Simulation summary

Within r2SCAN+rVV10, the etch step (*Si)2(*SiH)Si(NH2) + H2O(g) + H2O(g) → (*Si)2Si(NH2)(OH) + *SiH2 + H2O(g) (H2O breaking the Si-Si dimer bond, with a second H2O as the proton's relay) on (2×1)-reconstructed Si(100) surface with one NH2/H pair on every dimer and all NH2 on the same side of the row (cell area 1.18 nm²) (remark: the saddle may be that of another motion) is found to have a Si-O distance at the transition state (a bond that the reaction forms) of 1.83 Å, a O-H distance at the transition state (a bond that the reaction forms) of 1.49 Å, a Si-H distance at the transition state (a bond that the reaction forms) of 2.43 Å, an O···H distance in the TS, shorter of the two bonds that break of 0.98 angstrom, an O-H bond length at the saddle point, longer of two broken bonds of 1.04 angstrom and a TS bond distance of the Si–Si bond cleaved in the reaction of 3.61 angstrom.